Computed values

* thermal Cu(dmap)2/HI/H<sub>2</sub> ALD process for Cu on Cu(111), doses: 10 Pa for 2 s then 100 Pa for 10 s then 100 Pa for 10 s, with 5 s purges, dmap: 1-dimethylamino-2-propoxide: a mean-field microkinetic model on r2SCAN+rVV10//rev-vdW-DF2 (worse than guessing on published processes) (remark: this model missed its lab check; deposition by the precursor itself is probably false at low temperatures; the precursor already loosens a ligand as it lands; the model has no sink for the precursor's carbon, so any that stays limits growth; unlimited, CVD-like growth from an endless supply of gas) net growth per cycle of copper at a deposition temperature of 100 °C 330 atoms/nm², net growth per cycle of copper at a deposition temperature of 200 °C 5500 atoms/nm², net growth per cycle of copper at a deposition temperature of 300 °C 82000 atoms/nm²